PBEsol on HSE06 geometries predicts that an Al vacancy defect adjacent to H in an interstitial position in wurtzite AlN [P6₃mc] (charge +1, spin 3/2, about Cs symmetry, nucleus: N with 3 Al at 1.88 to 1.90 Å, with the most spin, mean of 3 alike) (remark: a state with opposed spins is lower; the ground state is unsure) has an isotropic ¹⁴N hyperfine coupling a of 6.13 MHz, an axial ¹⁴N hyperfine coupling b (A∥ = a + 2b) of 10.8 MHz, a quadrupole coupling eQVzz/h of ¹⁴N of 4.94 MHz and a net spin on the atom (in its Voronoi cell) of 0.723 electrons.
HSE predicts that O in an interstitial position in beta-Si₃N₄ (charge +1, spin 1/2, about C1 symmetry, nucleus: N with 3 Si at 1.71 to 1.75 Å, 2.7 Å from the atom with the most spin) has an isotropic ¹⁴N hyperfine coupling a of 5.29 MHz, an axial ¹⁴N hyperfine coupling b (A∥ = a + 2b) of 2.14 MHz, a quadrupole coupling eQVzz/h of ¹⁴N of -2.21 MHz, a field-gradient asymmetry η of 0.24, a net spin on the atom (in its Voronoi cell) of 0.036 electrons and a net s spin on the atom (in its PAW sphere) of 0.002 electrons.
r2SCAN on HSE06 geometries gives O on N's site next to interstitial H in Si2N2O [Cmc21] (charge -1, spin 1/2, about C1 symmetry, nucleus: N with 3 Si at 1.72 to 1.81 Å, 3.58 Å from the atom with the most spin) (remark: this charge is never the stable one; in a test radical the isotropic part was over 25% off the all-electron value) an isotropic ¹⁴N hyperfine coupling a of 15.8 MHz and an axial ¹⁴N hyperfine coupling b (A∥ = a + 2b) of 0.84 MHz.
HSE predicts that a N vacancy defect in hexagonal GaN (charge 0, spin 1/2, about Cs symmetry, nucleus: N with 4 Ga at 1.94 to 1.95 Å, 3.82 Å from the atom with the most spin, mean of 2 alike) has an isotropic ¹⁴N hyperfine coupling a of 20.9 MHz, an axial ¹⁴N hyperfine coupling b (A∥ = a + 2b) of 1.68 MHz, a net spin on the atom (in its Voronoi cell) of 0.039 electrons, a net s spin on the atom (in its PAW sphere) of 0.007 electrons and a net p spin on the atom (in its PAW sphere) of 0.022 electrons.